First-principles data

## Ca₂Ir₃PtGe₄ in P4̄m2, #115
r2SCAN results
unscreened intraband plasma energy: 3.80 eV
minimum unscreened plasma energy over polarizations: 2.34 eV
lowest plasmon energy ħω_pl: 18.27 eV
LSPR quality factor −ε′/ε″ (λ = 633 nm): 0.73
fraction of incident sunlight absorbed by an opaque specimen: 38 %
luminous transmittance of a 10 nm thick film: 35 %

## Ca₂Rh₂Zn₃Ga in Cm, #8
r2SCAN results
unscreened intraband plasma energy: 3.70 eV
minimum unscreened plasma energy over polarizations: 2.77 eV
lowest plasmon energy ħω_pl: 12.53 eV
LSPR quality factor −ε′/ε″ (λ = 633 nm): 0.42
fraction of incident sunlight absorbed by an opaque specimen: 37 %
luminous transmittance of a 10 nm thick film: 28 %

## HfZr₈ in P6/mmm, #191
r2SCAN results
unscreened intraband plasma energy: 3.79 eV
minimum unscreened plasma energy over polarizations: 3.73 eV
lowest plasmon energy ħω_pl: 8.99 eV
fraction of incident sunlight absorbed by an opaque specimen: 40 %
luminous transmittance of a 10 nm thick film: 17 %
width of the hyperbolic frequency range: 0.00 eV

## MoFeB2 in Amm2
r2SCAN results
unscreened intraband plasma energy: 4.64 eV
minimum unscreened plasma energy over polarizations: 4.46 eV
lowest plasmon energy ħω_pl: 23.87 eV
fraction of incident sunlight absorbed by an opaque specimen: 42 %
luminous transmittance of a 10 nm thick film: 21 %
width of the hyperbolic frequency range: 0.00 eV

## Mg4PtAu3 in P4/mmm
r2SCAN results
unscreened intraband plasma energy: 7.67 eV
minimum unscreened plasma energy over polarizations: 6.70 eV
lowest plasmon energy ħω_pl: 14.40 eV
LSPR quality factor −ε′/ε″ (λ = 633 nm): 2.0
fraction of incident sunlight absorbed by an opaque specimen: 16 %
luminous transmittance of a 10 nm thick film: 26 %

## Ta₂Nb₄Si₅ in Ibam, #72
r2SCAN results
unscreened intraband plasma energy: 2.57 eV
minimum unscreened plasma energy over polarizations: 1.95 eV
lowest plasmon energy ħω_pl: 20.45 eV
fraction of incident sunlight absorbed by an opaque specimen: 44 %
luminous transmittance of a 10 nm thick film: 23 %
width of the hyperbolic frequency range: 0.00 eV

## Ba₂Au₃Bi in Fmmm, #69
r2SCAN results
unscreened intraband plasma energy: 2.69 eV
minimum unscreened plasma energy over polarizations: 0.90 eV
lowest plasmon energy ħω_pl: 9.84 eV
LSPR quality factor −ε′/ε″ (λ = 633 nm): 0.08
fraction of incident sunlight absorbed by an opaque specimen: 54 %
luminous transmittance of a 10 nm thick film: 43 %

## ScZrIn₂ in P4/mmm, #123
r2SCAN results
unscreened intraband plasma energy: 4.29 eV
minimum unscreened plasma energy over polarizations: 3.52 eV
lowest plasmon energy ħω_pl: 13.81 eV
fraction of incident sunlight absorbed by an opaque specimen: 48 %
luminous transmittance of a 10 nm thick film: 26 %
width of the hyperbolic frequency range: 0.00 eV

## Ti₂TaMo in Immm, #71
r2SCAN results
unscreened intraband plasma energy: 4.91 eV
minimum unscreened plasma energy over polarizations: 3.97 eV
lowest plasmon energy ħω_pl: 14.41 eV
LSPR quality factor −ε′/ε″ (λ = 633 nm): 0.19
fraction of incident sunlight absorbed by an opaque specimen: 38 %
luminous transmittance of a 10 nm thick film: 23 %

## Y4Ru2Au in R-3m
r2SCAN results
unscreened intraband plasma energy: 3.27 eV
minimum unscreened plasma energy over polarizations: 2.98 eV
lowest plasmon energy ħω_pl: 11.34 eV
LSPR quality factor −ε′/ε″ (λ = 633 nm): 0.31
fraction of incident sunlight absorbed by an opaque specimen: 42 %
luminous transmittance of a 10 nm thick film: 27 %

## Sr₂CaAu₆ in P6/mmm, #191
r2SCAN results
unscreened intraband plasma energy: 5.27 eV
minimum unscreened plasma energy over polarizations: 4.20 eV
lowest plasmon energy ħω_pl: 7.76 eV
LSPR quality factor −ε′/ε″ (λ = 633 nm): 0.35
fraction of incident sunlight absorbed by an opaque specimen: 43 %
luminous transmittance of a 10 nm thick film: 45 %

## BaZn12 in I4/mmm
r2SCAN results
unscreened intraband plasma energy: 5.30 eV
minimum unscreened plasma energy over polarizations: 4.45 eV
lowest plasmon energy ħω_pl: 11.33 eV
LSPR quality factor −ε′/ε″ (λ = 633 nm): 0.59
fraction of incident sunlight absorbed by an opaque specimen: 24 %
luminous transmittance of a 10 nm thick film: 11 %

## V₂RhIr₉ in P4/mmm, #123
r2SCAN results
unscreened intraband plasma energy: 5.17 eV
minimum unscreened plasma energy over polarizations: 4.08 eV
LSPR quality factor −ε′/ε″ (λ = 633 nm): 0.29
fraction of incident sunlight absorbed by an opaque specimen: 26 %
luminous transmittance of a 10 nm thick film: 8 %
width of the hyperbolic frequency range: 0.00 eV

## MgTaMn₄ in F4̄3m, #216
r2SCAN results
unscreened intraband plasma energy: 2.37 eV
lowest plasmon energy ħω_pl: 18.93 eV
LSPR quality factor −ε′/ε″ (λ = 633 nm): 0.20
fraction of incident sunlight absorbed by an opaque specimen: 37 %
luminous transmittance of a 10 nm thick film: 17 %
average interband contribution to Im(ε) in the 800–2500 nm range: 55

## SrAg₃Ni₄O₁₂ in Im3̄, #204
r2SCAN+U results
unscreened intraband plasma energy: 2.45 eV
fraction of incident sunlight absorbed by an opaque specimen: 61 %
luminous transmittance of a 10 nm thick film: 47 %
average interband contribution to Im(ε) in the 800–2500 nm range: 15

## CrNiPt₂ in I4/mmm, #139
r2SCAN results
unscreened intraband plasma energy: 5.19 eV
LSPR quality factor −ε′/ε″ (λ = 633 nm): 0.30
fraction of incident sunlight absorbed by an opaque specimen: 32 %
luminous transmittance of a 10 nm thick film: 21 %
average interband contribution to Im(ε) in the 800–2500 nm range: 51